{"compound": "N adsorbed on clean InP(110), coverage 1.4 nm⁻²", "system": "periodic surface cell, 1.47 nm² in area", "method": "r2SCAN+rVV10", "remark": "a rebuilt layer, which a real surface needn't reach; from a provisional projection; this coverage is unstable against its neighbours, or a lower structure was missed", "mean N-In ICOHP (added N bonded to 2 In and 1 P, with at least one of those over 0.6 Å above it) [eV]": -3.87, "mean N-In bond order ICOBI (added N bonded to 2 In and 1 P, with at least one of those over 0.6 Å above it)": 0.59, "mean N-P ICOHP (added N bonded to 2 In and 1 P, with at least one of those over 0.6 Å above it) [eV]": -10.44, "mean N-P bond order ICOBI (added N bonded to 2 In and 1 P, with at least one of those over 0.6 Å above it)": 1.18}